oxygen-vacancy–nitrogen complex near the interface of an amorphous Al₂O₃ film on amorphous In₃GaZn₂O₈ (2.6 Å into the a-In₃GaZn₂O₈ from interface 1) was studied in HSE06 (remark: one site in one model), where its net spin moment of the cell at charge +2 equals 1 μB, its minimum bond length at the N atom (N–O bond), charge state +2 equals 1.349 Å, its IAO atomic charge of N for the defect in charge state +2 equals -0.27 e and its largest Hirshfeld atomic magnetic moment, on N, in charge state +2 equals 0.69 μB.